First-principles data

Formula; Symmetry; Functional; Remark; Formation energy per atom [eV atom⁻¹]
BaInSiF; P4/nmm; r2SCAN+D3(BJ)-ATM+SOC; -; -1.74
Hf4PdAg; Cmmm; PBEsol; -; -0.32
HfZrCN; Pmn21; PET-MAD-S 1.6 (machine-learned potential); -; -1.11
Hf3CN2; I4/mmm; SevenNet-l3i5 (machine-learned potential); -; -1.57
Zr2B; R-3m; RPA@r2SCAN; -; -0.50
In3BP4; Amm2; PET-MAD-S 1.6 (machine-learned potential); -; -0.11
YScNi4Ga2; P-6m2; r²SCAN; -; -0.57
YVSe4; I41/a; r²SCAN; -; -1.12
Ga2AlSb2As; Imm2; AM05; doubtful: it includes the strain energy of another functional's geometry; -0.18
Ag2CuPS4; I-4; PBEsol; -; -0.24
Nb2N2SO; P-1; MACE-MPA-0 (machine-learned potential); -; -1.21
CuSc2AsS2; I-4m2; LDA; -; -1.15